DFT results

Compound; System; Theory; Remark; Result
densified non-crystalline SiO2; one Xe atom, min.-energy site, 1 cell, d(center–nearest atom) = 2.77 Å in pristine glass, min. contact d(Xe···O) = 3.00 Å; r²SCAN on r²SCAN+rVV10 geometries; "not checked against measurements; the glass is a bond-switching model"; insertion energy (from the gas phase, negative when bound) 1.23 eV
loss of one Cl atom from adsorbed MoOCl2 to the Mo(110) surface, leaving MoOCl* and Cl*; -; RPBE//rev-vdW-DF2; this method puts whole depositions too far uphill; surface reaction energy ΔE, each adsorbate in its own cell -0.65 eV
reaction Si2H6* → 2 SiH3* on Si-terminated tetragonal MoSi2(112) precovered with 7.3 O per nm²; cell cross-section 1.24 nm^2; RPBE//rev-vdW-DF2; "the surface itself rearranges; the layer rearranges into a lower form than its reference; the layer has a lower arrangement that the search missed; counts from the reactant's rearranged layer; may include a further rebuilding of the surface; DFT didn't follow the whole path; the reactant is unbound in this method, so this means little"; activation energy (Ea) relative to the adsorbed reactant state 0.62 eV
amorphous phase of InGaZnO4 (270 K/ps quench); "O atom (bonded to 2 Ga and 1 Zn; 2.75 Å from the defect) at an O vacancy holding two H (charge 0; as two H on metals; the missing O was bonded to 2 In and 2 Ga; nearest metals Ga at 1.8 Å, In at 2.1 Å, Ga at 2.4 Å, In at 2.5 Å and In at 3.6 Å)"; HSE06 on r²SCAN geometries; "such values missed their lab check; a learned potential made the glass"; C_Q(¹⁷O) -4.44 MHz